In4Ga4S3Se5 in Pm, No. 6 / PBE+D3(BJ) / unit-cell parameter a 6.647 Å / b 3.834 Å / c-axis length 16.21 Å